Computed values

a collision-limit estimate on r2SCAN-D4//PBE0-D3(BJ) with Lindemann falloff predicts that the gas-phase reaction Sc(acac)3 → Sc(acac)2 + acac (acac: acetylacetonate) (remark: not checked against measurements) has a log10 of the upper-bound first-order rate constant (s⁻¹) at 300 °C under 100 Pa of N<sub>2</sub> of -18.0.
DFT (r2SCAN) gives RuAl intermetallic (Pm-3m) (in shear on (123) along [11-1], other stresses relaxed) a small-strain shear modulus of 103 GPa.
PBEsol on HSE06 geometries predicts that an O vacancy with added 2 H (charge +4; 0.9 Å into the amorphous SiO2 from the interface; nearest its centre are H at 1.0 Å, O at 1.5 Å and O at 1.8 Å) in a stack of monoclinic HfO<sub>2</sub>(001) film on an amorphous SiO<sub>2</sub> substrate (remark: atoms' shifts narrowly missed their lab check; one small model of the interface; includes a wider rearrangement of the stack; atoms move off their sites; the passivant doesn't stay bonded at the defect; the defect has rebonded away from its first site) has a defect-induced O 1s BE shift in the initial-state approximation (one atom, 1.5 Å from the defect center) of -0.70 eV, a defect-induced O 1s BE shift in the initial-state approximation (one atom, 1.8 Å from the defect center) of 1.54 eV, a defect-induced Hf 4f BE shift in the initial-state approximation (one atom, 2.6 Å from the defect center) of 0.90 eV, a defect-induced O 1s BE shift in the initial-state approximation (one atom, 2.7 Å from the defect center) of 1.16 eV, a defect-induced initial-state O 1s binding-energy shift for one atom 2.9 Å from the defect center (lower-valued of 2 site types at that distance) of 0.49 eV and a defect-induced initial-state O 1s binding-energy shift for one atom 2.9 Å from the defect center (higher-valued of 2 site types at that distance) of 1.17 eV.
harmonic transition-state theory on RPBE//rev-vdW-DF2 gives the reaction SiClF* → SiF* + Cl* on Si-terminated TaSi2(10-12) (remark: the saddle is mainly another motion than the bond's breaking) a log10 of the forward rate coefficient in s⁻¹ at 200 °C of 8.5, a log10 of the forward rate coefficient in s⁻¹ at 300 °C of 9.1, a log10 of the forward rate coefficient in s⁻¹ at 400 °C of 9.5 and a log10 of the reverse rate constant in s⁻¹ at 300 °C, per site at unit coverages of 6.4.
r2SCAN+rVV10 predicts that P21/c Hf<sub>0.5</sub>Zr<sub>0.5</sub>O<sub>2</sub> with 6.25% of the cations replaced by Sr, charge-balanced by O vacancies at 3.12% site concentration (clamped to the polar phase's (001) plane at 0% biaxial strain, in its own lowest orientation, one quasi-random Hf15Zr15Sr2O62 cell) has a mass per unit volume of 7.773 g/cm3 and an ω<sub>eff</sub> of the polar phonons of 337 cm⁻¹.
rev-vdW-DF2 predicts that hexafluoroacetylacetone (enol) adsorbed on Ir(111), with a quarter layer of O in fcc hollows (2×2) (coverage 0.98 per nm², intact) (remark: not checked against measurements; a bond of the surface opens) has an electronic adsorption energy ΔE<sub>ads</sub>, exothermic negative of -1.37 eV.
r2SCAN+rVV10 gives a free-standing HfO<sub>2</sub> slab (parent phase: polar orthorhombic Pca21, orientation: (111), cation layers: 2) (polar axis c, with 4 H2O taken up on each face per 45 Å² cell) (remark: not checked against measurements) a mean Bader charge of the cations in cation layer 1 from the face the polarization points toward of 2.66 e and a mean Bader charge of the cations in cation layer 2 from the face the polarization points toward of 2.67 e.
r2SCAN+rVV10 gives the reaction O-H* + MoCp2H2 → O-MoH(C5H5)2* + H2 (MoCp2H2 = bis(cyclopentadienyl)dihydridomolybdenum) at a full inhibitor layer of (dimethylamino)trimethylsilane (bound by SiMe3(NMe2) + H* → SiC3H9* + C2H7N; 2.8 per nm²), less one molecule per cell, on amorphous SiO<sub>2</sub> film surface with an areal OH density of 4.1/nm² (1.45 nm² cell) (remark: not checked against measurements; one patch of a glass that a learned potential made; the slab has a lower form) a ΔE, separated reactants → adsorbed products of 0.08 eV and an overall reaction energy, separated reactants to separated products of 0.00 eV.
r2SCAN+rVV10//rev-vdW-DF2 predicts that Ni(iPr-dad) adsorbed on Ni/Si-terminated NiSi(111) (iPr-dad: 1,4-diisopropyl-1,4-diazabutadiene) (remark: the same calculation in rev-vdW-DF2 missed its lab check) has a ΔE<sub>f</sub> [Ni(s), CH<sub>4</sub>(g), NH<sub>3</sub>(g), H<sub>2</sub>(g) reference] of 5.54 eV.
HSE06-D3//r2SCAN+rVV10 gives HF on wurtzite ZnO(0001) fluorinated with 5.6 nm⁻² bridging F (coverage 0.92 per nm², intact) (remark: not checked against measurements; the slab has an unscreened polarization field; a bond of the surface opens) an electronic adsorption energy ΔE<sub>ads</sub>, exothermic negative of -0.93 eV.
LAK on r2SCAN geometries predicts that an O atom (bonded to 3 In and 1 Zn; 3.37 Å from the defect) at an O vacancy (charge +2; the missing O was bonded to 2 In, 1 Ga and 1 Zn; nearest metals Ga at 2.0 Å, In at 2.1 Å, In at 2.5 Å, Zn at 2.6 Å and Zn at 3.2 Å) in amorphous In-Ga-Zn oxide (In:Ga:Zn = 4:2:3) (remark: such values missed their lab check; a learned potential made the glass) has a C_Q(¹⁷O) of 2.15 MHz.
r2SCAN + T-matrix and Boltzmann transport predicts that In<sub>Ga</sub> in wurtzite GaN (P6<sub>3</sub>mc) (neutral, 1e20 defects/cm³) (remark: this method missed its lab check) has an average inverse phonon lifetime due to defects at 1 THz of 0.038 ns⁻¹, an average inverse phonon lifetime due to defects at 1.5 THz of 0.25 ns⁻¹, an average inverse phonon lifetime due to defects at 2 THz of 1.1 ns⁻¹, an average inverse phonon lifetime due to defects at 3 THz of 22 ns⁻¹, an average inverse phonon lifetime due to defects at 4 THz of 87 ns⁻¹ and an average inverse phonon lifetime due to defects at 6 THz of 27 ns⁻¹.
ωB97M-V/SMD//B3LYP-D4 predicts that HF-assisted hydrolysis of the Si-Br bond of SiH<sub>2</sub>(SiH<sub>3</sub>)-Br (cluster model of halogen-etched Si) in water (3 further explicit waters, etchant at 1 mol/L, associative path) (remark: this method missed its lab check; no saddle was found, so a constrained structure stands in for it) has a Gibbs free energy of the first transition state (Si-O bond formation) relative to the separated reactants at 25 °C of 32.1 kJ/mol.
optB88-vdW//r2SCAN+rVV10 predicts that the reaction pyridine → C5H5N* (in which the surface's Si-Si bond parts) on Si(100)-(2×1) with H-Si-Si-H surface dimers (one H per dimer atom) (1.18 nm² cell) (remark: not checked against measurements) has a ΔE, separated reactants → adsorbed products of -0.19 eV.
r2SCAN+rVV10 gives an N atom (in C4H15HfN4; bonded to 2 C and Hf; one of 2 alike) of the adsorbed product of the step N-Hf(NMe2)3* + N2H4 → N-Hf(NMe2)2(NHNH2)* + HNMe2 (earlier: Hf(NMe2)4 binds at N-H and loses NMe2 as HNMe2) on β-Si3N4(0001) with 6.0 NH2 and 6.0 NH per nm² (coverage 0.67 per nm²) (remark: the product may have lower forms) a shortest N-C bond distance of 1.44 Å, a longest N–C bond length of 1.45 Å, a length of the N–Hf bond of 2.06 Å and a perpendicular height above the outermost heavy atom of the adsorbate-free substrate of 3.0 Å.
hybrid DFT (HSE06) predicts that monoclinic (P21/c) ZrO2 with Y on 12.5% of the cation sites and compensating vacancies on 3.12% of the O sites, with the dopants filling adjacent cation planes in turn, normal to the polar phase's a axis (stress-free, Zr28Y4O62 cell) (remark: not checked against measurements) has a calculated VBM–CBM gap (counting any defect levels) of 5.26 eV.
rev-vdW-DF2 gives F at the coincidence interface of Rh(111) with two sheets of graphene (one solute atom per 0.81 nm², matched at 13:16 surface cells, rotated by 13.9°, graphene strained by -1.6% and -1.6%) (remark: the same calculation in r2SCAN missed its lab check; an idealized interface, with no sites tried inside the graphene) a ΔW<sub>sep</sub> per solute atom (Rice-Wang), solute on the Rh fracture surface, negative for embrittlement of -0.60 eV.
r2SCAN + T-matrix and Boltzmann transport gives Pb<sub>Ge</sub> in Ge-I (neutral, 1e20 defects/cm³) (remark: this method missed its lab check) a suppression of the phonon thermal conductivity at 300 K of 41 % and a 300 K thermal resistivity rise due to defects of 11 m K/kW.
r2SCAN + Boltzmann transport with a constant mean free path predicts that cubic perovskite BaNbO<sub>3</sub> (r2SCAN structure) (remark: this method missed its lab check) has a weak-field ordinary Hall coefficient at 295 K of -3.23 ×10⁻¹⁰ m³/C.
r2SCAN+rVV10 predicts that the reaction O-H* + Ti(OiPr)4 → O-Ti(OiPr)3* + iPrOH (first ligand exchange) on OH-covered a-Ta<sub>2</sub>O<sub>5</sub> with 4.7 OH nm⁻² (1.27 nm² cell) (remark: one patch of a glass that a learned potential made) has a ZPE contribution to the surface reaction barrier E<sub>a</sub>, referenced to the adsorbed reactant of -0.11 eV, a zero-point vibrational contribution to the energy of the activated complex, relative to the separated reactants of -0.07 eV, a ΔZPE_ads before reaction of 0.04 eV and a difference in zero-point energy between the separated products and the separated reactants (products minus reactants) of 0.04 eV.
DFT (r2SCAN) gives a free-standing 0.82 nm diameter [110] nanowire of tungsten silicide (WSi<sub>2</sub>) (I4/mmm) (18 atoms per repeat, as W6Si12, 300 K, current along the wire, by projection on atomic spheres) (remark: partly reconstructed from the ideal cut) a relative contribution of under-coordinated atoms to the ballistic conductance of 99.0 %.
DFT (r2SCAN) predicts that a Ga atom (bonded to 4 O; 3.43 Å from the defect) at interstitial H (charge +1; as a hydroxyl; nearest metals Ga at 2.5 Å, Ga at 2.6 Å, In at 2.7 Å, In at 3.0 Å and In at 3.0 Å) in amorphous In-Ga oxide (In:Ga = 1:1) (remark: such values missed their lab check; a learned potential made the glass) has a C_Q (e²qQ/h) of ⁷¹Ga of 16.1 MHz and an asymmetry parameter of the nuclear quadrupole interaction of 0.31.
DD-PBE0 on HSE06 geometries predicts that N<sub>i</sub> in cubic GaAs (charge 0, spin 1/2, about C2v symmetry, nucleus: As with 4 Ga at 2.47 to 2.56 Å, 3.88 Å from the atom with the most spin, mean of 2 alike) has a ⁷⁵As NQCC of 9.36 MHz and an atomic spin population (Voronoi partitioning) of 0.011 electrons.
ωB97M-V//ωB97X-D3(BJ) predicts that gaseous TiF4(NH3) (name: amminetetrafluorotitanium) has a cation relaxation energy, E(relaxed) − E(at neutral geometry), for a cation in loosely bound fragments of -2.27 eV and an E(anion, optimized) − E(anion, neutral geometry) of -0.92 eV.